Computed values

Calculations on the etch step CH3F(g) → CH3 (on 3 Ta) + F (on 3 Ta) (CH3F breaking its C-F bond) on Ta(110) at zero adsorbate coverage (1.23 nm² cell) with r2SCAN+rVV10 yield a QTAIM charge of the reacting C atom in the transition state of 0.16 e and a QTAIM charge of the reacting F atom in the transition state of -0.73 e.
With r2SCAN+rVV10, we obtain for the reaction CCTBA → CO* + C11H10Co2O5* (dissociative adsorption) on bare Co(0001) (0.84 nm² cell) (remark: crowded by its periodic images) a Bader net atomic charge on the reacting C atom, transition state of 0.57 e.
With r2SCAN+rVV10, we obtain for the etch step CH3Cl(g) → CH3 (on 3 W) + Cl (on 3 W) (CH3Cl breaking its C-Cl bond) on bare W-terminated WC(0001) (0.88 nm² cell) a QTAIM charge of the reacting C atom in the transition state of -0.02 e and a QTAIM charge of the reacting Cl atom in the transition state of -0.50 e.